{"compound": "amorphous SiO2 with 4.1 OH per nm²", "system": "bis(cyclopentadienyl)cobalt adsorbed, 1.45 nm² cell", "method": "transition-state theory on r2SCAN+rVV10", "remark": "not checked against measurements; one patch of a glass that a learned potential made; the slab has a lower form", "Arrhenius Ea for molecular desorption at 250 °C [eV]": 0.78, "log10 of the attempt frequency for molecular desorption in s⁻¹ at 250 °C": 17.0, "log10 of the rate constant for non-dissociative desorption in s⁻¹ at 150 °C": 7.7, "log10 of the rate constant for non-dissociative desorption in s⁻¹ at 250 °C": 9.5, "log10 of the rate constant for non-dissociative desorption in s⁻¹ at 350 °C": 10.7, "log10 of the rate constant for non-dissociative desorption in s⁻¹ at 450 °C": 11.6}
{"compound": "bare Mo(110)", "system": "MoO2Cl2 adsorbed on a full inhibitor layer of trimethylamine (bound by NMe3 → C3H8N* + ½ H2; 3.3 per nm²), 1.54 nm² cell", "method": "transition-state theory on r2SCAN+rVV10", "remark": "not checked against measurements; with estimated vibrations", "Arrhenius Ea for molecular desorption at 400 °C [eV]": 4.70, "log10 of the attempt frequency for molecular desorption in s⁻¹ at 400 °C": 18.2, "log10 of the rate constant for non-dissociative desorption in s⁻¹ at 250 °C": -27.2, "log10 of the rate constant for non-dissociative desorption in s⁻¹ at 400 °C": -17.0, "log10 of the rate constant for non-dissociative desorption in s⁻¹ at 550 °C": -10.6}
{"compound": "amorphous HfO2 film surface with an areal OH density of 6.7/nm²", "system": "(cyclopentadienyl)tris(dimethylamido)hafnium adsorbed on a full inhibitor layer of butanoic acid (bound by nPrCOOH + OH* → C4H7O2* + H2O; 5.0 per nm²), less one molecule per cell,, 1.19 nm² of surface per supercell", "method": "transition-state theory on r2SCAN+rVV10", "remark": "not checked against measurements; one patch of a glass that a learned potential made; with estimated vibrations", "Arrhenius Ea for molecular desorption at 250 °C [eV]": 0.86, "log10 of the attempt frequency for molecular desorption in s⁻¹ at 250 °C": 19.1, "log10 of the rate constant for non-dissociative desorption in s⁻¹ at 150 °C": 8.8, "log10 of the rate constant for non-dissociative desorption in s⁻¹ at 250 °C": 10.8, "log10 of the rate constant for non-dissociative desorption in s⁻¹ at 350 °C": 12.1}
{"compound": "amorphous Si3N4 surface with 4.3 NH2 nm⁻² and 4.3 NH nm⁻²", "system": "bis(cyclopentadienyl)dimethylhafnium adsorbed, 1.16 nm² of surface per supercell", "method": "transition-state theory on HSE06-D3(BJ)//r2SCAN+rVV10", "remark": "not checked against measurements; one patch of a glass that a learned potential made; the slab has a lower form", "Arrhenius Ea for molecular desorption at 250 °C [eV]": 0.87, "log10 of the rate constant for non-dissociative desorption in s⁻¹ at 150 °C": 7.3, "log10 of the rate constant for non-dissociative desorption in s⁻¹ at 250 °C": 9.3, "log10 of the rate constant for non-dissociative desorption in s⁻¹ at 350 °C": 10.6, "log10 of the rate constant for non-dissociative desorption in s⁻¹ at 450 °C": 11.6}
{"compound": "Cu2O(100) with 5.6 bridging OH per nm² (a model of copper's native oxide)", "system": "tricarbonyl(trimethylenemethane)ruthenium adsorbed on a full inhibitor layer of aniline (bound by aniline + OH* → C6H6N* + H2O; 4.2 per nm²), less one molecule per cell,, 1.43 nm² cell", "method": "transition-state theory on r2SCAN+rVV10", "remark": "not checked against measurements; with estimated vibrations", "Arrhenius Ea for molecular desorption at 250 °C [eV]": 0.56, "log10 of the attempt frequency for molecular desorption in s⁻¹ at 250 °C": 17.6, "log10 of the rate constant for non-dissociative desorption in s⁻¹ at 150 °C": 10.9, "log10 of the rate constant for non-dissociative desorption in s⁻¹ at 250 °C": 12.2, "log10 of the rate constant for non-dissociative desorption in s⁻¹ at 350 °C": 13.0}
{"compound": "bare ruthenium(0001)", "system": "triethylaluminium adsorbed, 1.01 nm² of surface per supercell", "method": "transition-state theory on rev-vdW-DF2//r2SCAN+rVV10", "remark": "this method missed its lab check on desorption", "Arrhenius Ea for molecular desorption at 250 °C [eV]": 2.44, "log10 of the rate constant for non-dissociative desorption in s⁻¹ at 150 °C": -9.5, "log10 of the rate constant for non-dissociative desorption in s⁻¹ at 250 °C": -4.0, "log10 of the rate constant for non-dissociative desorption in s⁻¹ at 350 °C": -0.2, "log10 of the rate constant for non-dissociative desorption in s⁻¹ at 450 °C": 2.5}
{"compound": "bare tungsten(110)", "system": "tricarbonyl(trimethylenemethane)ruthenium adsorbed, 1.13 nm² of surface per supercell", "method": "transition-state theory on r2SCAN+rVV10", "remark": "the adsorbed molecule has a nearly broken bond", "Arrhenius Ea for molecular desorption at 250 °C [eV]": 6.28, "log10 of the attempt frequency for molecular desorption in s⁻¹ at 250 °C": 20.8, "log10 of the rate constant for non-dissociative desorption in s⁻¹ at 150 °C": -54.1, "log10 of the rate constant for non-dissociative desorption in s⁻¹ at 250 °C": -39.7, "log10 of the rate constant for non-dissociative desorption in s⁻¹ at 350 °C": -30.1, "log10 of the rate constant for non-dissociative desorption in s⁻¹ at 450 °C": -23.1}
{"compound": "clean (100) surface of TiN", "system": "bis(ethylbenzene)molybdenum adsorbed on a full inhibitor layer of pyridine (bound by pyridine → C5H4N* + ½ H2; 4.5 per nm²), 1.78 nm² of surface per supercell", "method": "transition-state theory on r2SCAN+rVV10", "remark": "not checked against measurements; a structure isn't fully relaxed; its electronic state is in doubt; with estimated vibrations", "Arrhenius Ea for molecular desorption at 250 °C [eV]": 0.59, "log10 of the attempt frequency for molecular desorption in s⁻¹ at 250 °C": 18.4, "log10 of the rate constant for non-dissociative desorption in s⁻¹ at 150 °C": 11.4, "log10 of the rate constant for non-dissociative desorption in s⁻¹ at 250 °C": 12.8}
{"compound": "bare copper(111)", "system": "RuO4 adsorbed on a full inhibitor layer of pyridine (bound by pyridine → C5H4N* + ½ H2; 4.7 per nm²), 1.48 nm² of surface per supercell", "method": "transition-state theory on r2SCAN+rVV10", "remark": "not checked against measurements; the inhibitors move aside, over an unknown barrier; with estimated vibrations", "Arrhenius Ea for molecular desorption at 250 °C [eV]": 2.70, "log10 of the attempt frequency for molecular desorption in s⁻¹ at 250 °C": 17.0, "log10 of the rate constant for non-dissociative desorption in s⁻¹ at 150 °C": -15.1, "log10 of the rate constant for non-dissociative desorption in s⁻¹ at 250 °C": -9.0, "log10 of the rate constant for non-dissociative desorption in s⁻¹ at 350 °C": -4.8}
{"compound": "amorphous Al2O3 with 7.2 OH per nm²", "system": "butanal adsorbed, 1.11 nm² cell", "method": "transition-state theory on HSE06-D3(BJ)//r2SCAN+rVV10", "remark": "not checked against measurements; includes a surface proton's move; one patch of a glass that a learned potential made; the slab has a lower form", "Arrhenius Ea for molecular desorption at 250 °C [eV]": 1.03, "log10 of the rate constant for non-dissociative desorption in s⁻¹ at 150 °C": 5.7, "log10 of the rate constant for non-dissociative desorption in s⁻¹ at 250 °C": 8.1, "log10 of the rate constant for non-dissociative desorption in s⁻¹ at 350 °C": 9.7, "log10 of the rate constant for non-dissociative desorption in s⁻¹ at 450 °C": 10.8}
{"compound": "amorphous Ta2O5 film surface with an areal OH density of 4.7/nm²", "system": "bis(ethylbenzene)molybdenum adsorbed, 1.27 nm² of surface per supercell", "method": "transition-state theory on optB88-vdW//r2SCAN+rVV10", "remark": "not checked against measurements; crowded by its periodic images; one patch of a glass that a learned potential made; the slab has a lower form", "Arrhenius Ea for molecular desorption at 250 °C [eV]": 1.45, "log10 of the rate constant for non-dissociative desorption in s⁻¹ at 150 °C": 1.2, "log10 of the rate constant for non-dissociative desorption in s⁻¹ at 250 °C": 4.5, "log10 of the rate constant for non-dissociative desorption in s⁻¹ at 350 °C": 6.7, "log10 of the rate constant for non-dissociative desorption in s⁻¹ at 450 °C": 8.3}
{"compound": "H-capped silicon (100)-(2×1) surface, one H on each atom of the dimers", "system": "HfCl4 adsorbed on a full inhibitor layer of butylphosphonic acid (bound by BuPO3H2 + H* → PC4H10O3* + H2; 5.1 per nm²), 1.18 nm² of surface per supercell", "method": "transition-state theory on r2SCAN+rVV10", "remark": "not checked against measurements; with estimated vibrations", "Arrhenius Ea for molecular desorption at 250 °C [eV]": 0.43, "log10 of the attempt frequency for molecular desorption in s⁻¹ at 250 °C": 16.5, "log10 of the rate constant for non-dissociative desorption in s⁻¹ at 150 °C": 11.4, "log10 of the rate constant for non-dissociative desorption in s⁻¹ at 250 °C": 12.4, "log10 of the rate constant for non-dissociative desorption in s⁻¹ at 350 °C": 13.0}